Calculated properties

| Compound | Method | Remark | Bond dissociation energy at 0 K [eV] |
|---|---|---|---|
| gas-phase dissociation Y(OH)(OEt)2 → Y(OH)(OEt) + OEt | CCSD(T)//ωB97X-D3(BJ) | not checked against measurements; a structure keeps a stray imaginary mode | 4.83 |